First-principles data

single Ir impurity atom in H-free SiOC glass with 9% C, defect charge +2, E_F at mid-gap, mean over cells (lowest-energy site in each)
functional: HSE06 on r2SCAN geometries
remark: not checked against measurements; the glass is a bond-switching model
solution energy (against a free Ir atom): -0.83 eV

amorphous In-Zn-O with In:Zn = 1:5, Zn atom (bonded to 4 O at 1.86 to 2.04 Å), melt-quench model no. 5, without defects
functional: HSE06 on r2SCAN geometries
remark: such values missed their lab check; a learned potential made the glass
quadrupole coupling C_Q of ⁶⁷Zn: -27.4 MHz

bilayer of WSiGeN4 (N-Si-N-W-N-Ge-N from the bottom) midway between AbBcBbA BcCaCcB and AbBcBbA CaAbAaC stacking, stacking listed bottom to top, anions in uppercase
functional: DFT (LDA)
remark: not checked against measurements
energy relative to AbBcBbA BcCaCcB stacking: 8.74 meV per unit cell
interlayer spacing between the facing atomic planes: 3.036 Å
electrostatic potential step (vacuum above minus below): -992.0 mV

clean (-111)-oriented monoclinic HfO₂ surface, C atom (in C8H24N4Ta; bonded to 3 H and N; one of 8 alike) of the adsorbed product of the step Ta(NMe2)5 → Ta(NMe2)4* + NMe2*, adsorbate coverage of 0.76 per nm²
functional: r2SCAN on r2SCAN+rVV10 geometries
remark: the product may have lower forms
Bader charge of C (ground state): 0.33 e
Bader charge of C (with the core hole, counting its charge): -0.78 e
adsorbate's gain of Bader electrons with the core hole (which overstates the charge transfer): 0.15
range of the initial-state C 1s shifts over the like atoms (highest less lowest): 0.70 eV

layered hexagonal phase of GaN containing beryllium at 8.33% and germanium at 8.33% of the cation sites, constrained to stay flat, stress-free, Ga₄₀Be₄Ge₄N₄₈ SQS supercell, one configuration
functional: r2SCAN+rVV10
effective coordination number of N: 3.3
mean bond length of N: 1.894 Å

rhombohedral GeTe [R3m], polar rhombohedral phase, tension in the [2-1-10] direction, other stresses zero
functional: DFT (r2SCAN)
remark: past the first instability in r2SCAN
distance between the Ge-Te neighbours that the load stretches most (at 20% tensile strain): 3.584 Å
distance between the Ge-Te neighbours that the load stretches most (at 22.5% tensile strain): 3.670 Å
distance between the Ge-Te neighbours that the load stretches most (at 25% tensile strain): 3.763 Å
distance between the Ge-Te neighbours that the load stretches most (at 27.5% tensile strain): 3.862 Å

gas-phase dissociation MgCp2(OH2) → MgCp(OH2) + Cp
functional: B2GP-PLYP-D3(BJ)//ωB97X-D3(BJ)
remark: not checked against measurements
bond dissociation energy at 0 K: 3.42 eV

CuAu-I ordered In₀.₅Ga₀.₅As, interstitial platinum atom (Ptᵢ), ordered alloy, at the energy minimum of the migration path
functional: DFT-PBEsol
remark: a rival form or path lies close; not checked against measurements
lowest principal value of the elastic dipole (positive if it expands the crystal) (charge 0): 5.8 eV
middle principal value of the elastic dipole (positive if it expands the crystal) (charge 0): 6.7 eV
highest principal value of the elastic dipole (positive if it expands the crystal) (charge 0): 8.6 eV

β-Si₃N₄ [P6₃/m], magnesium–germanium complex (MgSi–GeSi), charge -1, spin 1/2, about Cs symmetry, nucleus: N with 3 Si at 1.74 to 1.77 Å, 2.85 Å from the atom with the most spin, mean of 2 alike
functional: hybrid DFT (HSE06)
isotropic ¹⁴N hyperfine coupling a: 5.81 MHz
axial ¹⁴N hyperfine coupling b (A∥ = a + 2b): 4.41 MHz
quadrupole coupling eQVzz/h of ¹⁴N: -1.57 MHz
field-gradient asymmetry η: 0.10
net spin on the atom (in its Voronoi cell): 0.075 electrons
net s spin on the atom (in its PAW sphere): 0.003 electrons

wurtzite ZnO [P63mc], Na on Zn's site next to a vacancy of O, net spin 0 μB at charge +1 and 1 μB at charge 0
functional: DD-r2SCAN
remark: one charge is never the lowest (negative U); such barriers missed their lab check, and real ones can be far lower
classical capture barrier from the configuration-coordinate curves (hole capture at charge 0): 0.54 eV

amorphous In-Zn oxide (In:Zn = 1:2), O atom (neighbours In at 2.11 Å (which has 5 O), In at 2.14 Å (6 O), In at 2.14 Å (6 O), In at 2.27 Å (5 O)), defect-free, quenched sample 2, 1 eV broadening, energy scale calibrated to ZnO's measured peak
functional: r2SCAN with a full core hole
remark: such values missed their lab check; a learned potential made the glass
onset of the O K-edge absorption (where the cross-section reaches 0.25 Mb): 531.84 eV
centroid of the O K-edge absorption (over 528 to 548 eV): 538.61 eV
peak energy of the O K-edge absorption (1st of 2 peaks): 533.5 eV
peak energy of the O K-edge absorption (2nd of 2 peaks): 541.0 eV

TiN(111), with a full layer of O in the places of the next N, and H on one O in three, In atom (in C2H6In; bonded to 2 C, and to 2 O of the surface) of the adsorbed product of the step O-H* + InMe3 → O-InMe2* + CH4, coverage 1.08 per nm²
functional: RPBE ΔSCF on r2SCAN+rVV10 geometries
remark: not checked against measurements; an idealized termination; the product may have lower forms
core-level In 3d5/2 binding-energy shift (relative to In bonded to 3 C in gaseous InMe3, after adding the adsorbate-free surface's work function): -1.94 eV

NaCl-type GaN with 8.33% Li and 8.33% Ta substitution on the cation sublattice, stress-free, Ga₄₀Li₄Ta₄N₄₈ SQS supercell, one configuration
functional: r2SCAN+rVV10
remark: this method missed its lab check
energy relative to the wurtzite phase: 534.2 meV per formula unit

gas-phase oxidative addition of CH₃CH₂I to Cu(acac) to give Cu(C₂H₅)(acac)I, acac: acetylacetonate
functional: PW6B95-D3(BJ)//ωB97X-D3(BJ)
remark: the same calculation in ωB97M-V missed its lab check on transition metals' reaction enthalpies
reaction enthalpy at 298 K: -62.9 kJ/mol

one Br atom on free-standing monolayer h-BN with a four-atom hole (one B and its three neighbours), where it lands
functional: HSE06-D3(BJ) on r2SCAN+rVV10 geometries
net spin moment: 1 μB
calculated gap between the filled and empty levels at Γ (in a periodic sheet of 68 atoms): 2.53 eV

Ge(111), with one H on each top Ge atom, etch step (*Ge)SiF3 + HF(g) → *GeH + SiF4(g) (HF breaking the last Si-Ge back bond), 1.25 nm² cell
functional: r2SCAN+rVV10
change in the cell's outward dipole (at the transition state, from the surface before the step): -0.12 e Å
Hirshfeld charge of the reacting Ge atom (at the transition state): 0.01 e
Hirshfeld charge of the reacting Si atom (at the transition state): 0.52 e
Hirshfeld charge of the reacting F atom (at the transition state): -0.13 e
Hirshfeld charge of the reacting H atom (at the transition state): 0.05 e
change in the cell's outward dipole (after the step, with any gaseous product gone, from the surface before the step): 0.27 e Å

hydrogen interstitial defect in amorphous In-Ga-Zn oxide of metal composition In:Ga:Zn = 5:1:6, sample #6, 162 atoms
functional: HSE06 (relaxed in HSE06) + transition-state theory with r2SCAN prefactors
remark: a learned potential made the glass; the activation energy is too high, to judge by measurements
activation energy of the defect's diffusivity (charge +1, 100 to 400 °C): 0.87 eV
log10 of the diffusivity's Arrhenius prefactor in cm²/s (charge +1, 100 to 400 °C): -2.1

gallium at the coincidence-lattice interface of copper (111) with the nitrogen-terminated (111) face of TiN, A = 0.66 nm² per solute, coincidence lattice of 4:3 surface meshes, azimuthal rotation 30°, TiN strained by -2.4% and -2.4%
functional: RPBE
remark: the same calculation in r2SCAN missed its lab check; an idealized interface, with no sites tried inside the TiN
Rice-Wang change in the work of separation per solute atom (negative if embrittling) (solute on the TiN fracture surface): -0.71 eV

gaseous Co(allyl)(CO)2, name: (allyl)dicarbonylcobalt
functional: CCSD(T)//ωB97X-D3(BJ)
remark: not checked against measurements; spin-contaminated
adiabatic electron affinity: 0.70 eV
anion vertical detachment energy: 2.16 eV

B monomer on Au(100)
functional: DFT-PBEsol
remark: the same calculation in r2SCAN+rVV10 missed its lab check on barriers; the saddle lies beneath the surface
hopping diffusion barrier in the easiest direction: 0.923 eV

rhombohedral ZnInGaO₄ [R3m], interstitial hydrogen atom (Hᵢ), ordered approximant, net defect charge +1 e
functional: PBEsol (partly with r2SCAN force constants) + T-matrix
remark: not checked against measurements; the defect's scattering is probably a little low; a charged defect's resonance can depend on the cell's size; the real, disordered material conducts heat much less well; rough, as an atom is too loosely held to be harmonic
lowest resonant phonon-scattering frequency (sharp or broad, from the scattering phase shifts): 2.1 THz

gas-phase protolysis SiCl(CH3)3 + CH3C(O)OH → SiCl(CH3)2(OC(CH3)(O)) + CH4
functional: PW6B95-D3(BJ)//ωB97X-D3(BJ)
remark: the same calculation in ωB97M-V missed its lab check on activation energies
activation enthalpy at 298 K (from separated reactants, singlet path): 140.7 kJ/mol

orthorhombic NiSi [Pnma], calcium-for-silicon substitution (CaSi), element-rich limits at μ_i = μ_i(pure element) or where a vacancy formation energy reaches zero, other compounds neglected
functional: PBEsol on r2SCAN geometries
remark: not checked against measurements
solution energy (Ni-rich, Ca from bulk Ca): 0.74 eV
solution energy (Si-rich, Ca from bulk Ca): 1.92 eV

YAG (Y3Al5O12) [Ia-3d], Br on O's site
functional: hybrid DFT (HSE06)
remark: a lower state may be missing; this method missed its lab check on levels
zero phonon line (electron capture at charge +2): 5.26 eV
relaxation energy (electron capture at charge +2): 1.43 eV
mean phonon energy (electron capture at charge +2): 64 meV
classical barrier to nonradiative capture (electron capture at charge +2): 2.55 eV
emission peak if radiative (electron capture at charge +2): 3.82 eV
emission width at 300 K (electron capture at charge +2): 0.78 eV

4H-SiC, silicon–sulfur complex (SiC–SC), 4H polytype, charge 0, C1 symmetry, local vibrational mode: the highest of 3, in a phonon gap
functional: RPBE at r2SCAN's lattice
remark: its lab check passed, but had no case like this
harmonic wavenumber: 675 cm-1

MoOCl₄ on B-precovered Mo(321) (16.2 B/nm²), A = 1.11 nm²
functional: rev-vdW-DF2
remark: it may split as it lands; the search may have missed a lower arrangement of the layer
shortest bond from adsorbate Mo to surface B: 2.17 Å
shortest bond from adsorbate Mo to surface Mo: 2.85 Å
shortest bond from adsorbate Cl to surface B: 1.89 Å
shortest bond from adsorbate Cl to surface Mo: 2.39 Å
shortest bond from adsorbate O to surface B: 1.40 Å
longest Mo-Cl bond length within the adsorbate: 2.81 Å

monolayer PtS2 on a polar monolayer of α-In2Se3-type Ga2Te3, 2×2 on √3×√3 cells, rotated by 30°, the polar layer strained to fit, the polar layer's dipole towards PtS2, which lies on its fourfold side
functional: optB86b-vdW
remark: not checked against measurements; rough, as the gap is nearly or fully closed
calculated band gap: 0.0 eV

additional F atom in a-W₃₆Si₁₄N₅₀, in one cell, at the most stable site, with nearby atoms Si 1.64, W 2.22, N 2.58 Å away
functional: DFT (r2SCAN)
remark: a most stable site has a host atom moved to another place, and a lower one may have been missed; a learned potential made the glass
vibrational frequency of F in the fixed host (lowest of three modes): 243 cm⁻¹
vibrational frequency of F in the fixed host (middle of three modes): 294 cm⁻¹
vibrational frequency of F in the fixed host (highest of three modes): 608 cm⁻¹

WC [P-6m2], WC-type structure, under a constant hydrostatic pressure of 8 GPa, in tension along [2-1-10], other stresses relaxed, stress and strain counted from the hydrostatic state
functional: DFT (r2SCAN)
transverse strain (along [0001], at 30% tensile strain): -3.5 %

lone calcium adatom on suspended monolayer 1H-MoTe₂ with one oxygen dopant replacing an Te atom of the upper face
functional: r2SCAN+rVV10
remark: not checked against measurements
barrier to pass through the sheet from where it lands (from above): 3.51 eV
barrier to pass through the sheet from where it lands (from below): 1.89 eV

In-Ga-Zn oxide (amorphous, 1:2:1 metal atomic ratio), O atom (neighbours Ga at 1.85 Å (which has 5 O), Zn at 1.93 Å (5 O), In at 2.06 Å (6 O)), quenched, defect-free, sample ID 8, 1 eV broadening applied, energy calibrant: measured ZnO peak
functional: LAK with a full core hole on r2SCAN geometries
remark: such values missed their lab check; a learned potential made the glass
onset of the O K-edge absorption (where the cross-section reaches 0.25 Mb): 532.26 eV
centroid of the O K-edge absorption (over 528 to 548 eV): 538.45 eV
peak energy of the O K-edge absorption (1st of 2 peaks): 534.3 eV
peak energy of the O K-edge absorption (2nd of 2 peaks): 545.8 eV

Se vacancy with added O near the interface of amorphous Al₂O₃ on monolayer WSe₂, 1.6 Å from interface 1, on the WSe₂ monolayer side
functional: HSE06+D3(BJ)
remark: one site in one model
net spin moment (charge state -3): 1 μB
length of the O atom's shortest bond, to Al (charge state -3): 1.754 Å
intrinsic atomic orbital (IAO) charge of the O atom (charge state -3): -0.85 e
largest Hirshfeld spin of one atom, on W (charge state -3): 0.59 μB